Within MACE-MPA-0 (machine-learned potential), ScYAs (100) in P4/nmm (film thickness 10.2 Å) is found to have a surface energy γ of 1.1 J m⁻².